We ran DFT-PBEsol on the (010) surface of ZrTi2N3 in Immm (4.4 Å film) and found that its work function φ is 2.19 eV.
We ran DFT-PBE on a (001)-oriented surface of MnP-type NiSi (14.1 Å film) and found that its work function φ is 4.51 eV. Experimentally, NiSi (Pnma) has a work function of 4.82 eV.
We ran DFT-PBEsol on a (100)-oriented surface of CuAl5 in Cmmm (5.9 Å film) and found that its work function φ is 4.53 eV.
When a (11-20)-oriented surface of Pb2SnSe3 in P-3m1 (10.7 Å film) is calculated with DFT-PBEsol, the work function φ is 4.29 eV.
When a (001)-oriented surface of gamma-CuTi-type ZrAg (6.5 Å film) is calculated with rev-vdW-DF2, the work function φ is 4.17 eV.
When the (010) surface of Fe2Ni3Al5 in C2/m (5.9 Å film) is calculated with DFT-PBE (remark: doubtful), the work function φ is 4.89 eV.
We ran DFT-PBEsol on a (311)-oriented surface of ThB6 in Pm-3m (4.9 Å film) and found that its work function φ is 4.27 eV. Experimentally, ThB6 (Pm-3m) has a work function of 2.92 eV (thermionic emission).
When a Nb-on-Mo substitution (Nb_Mo) (site 2 of 2) in a sheet of WMo2ReS8 (25% Nb) is calculated with DFT (LDA), the work function φ is 4.81 eV.